Computed values

r²SCAN, static, by perturbation theory predicts that Ba3TiNb4O15 (space group Pc) has a maximum static nonlinear optical coefficient d over all directions for parallel polarisations of 16.68 pm/V and a static powder SHG coefficient of 11.90 pm/V.

r²SCAN, static, by perturbation theory gives 4H-ZnS a maximum static nonlinear optical coefficient d over all directions for parallel polarisations of 11.39 pm/V and a static powder SHG coefficient of 5.76 pm/V.

r²SCAN, static, by perturbation theory predicts that hexagonal Cd1 Se1 (space group P6₃mc, hexagonal) has a maximum static nonlinear optical coefficient d over all directions for parallel polarisations of 37.27 pm/V and a static powder SHG coefficient of 20.33 pm/V.

r²SCAN, static, by perturbation theory gives hexagonal Te1 Zn1 (space group P6₃mc, hexagonal) a maximum static nonlinear optical coefficient d over all directions for parallel polarisations of 63.06 pm/V and a static powder SHG coefficient of 31.71 pm/V.